Computed values

Compound  System  Method  C–O distance for the 3 nearest O atoms among the neighbors of C and of its initial site [Å]  C–O distance (4th nearest O among the neighbors of C and of its original site) [Å]
zinc oxide  C-on-Zn substitution (C_{Zn}), charge state +2, C relaxed off-center  r2SCAN  1.31  2.63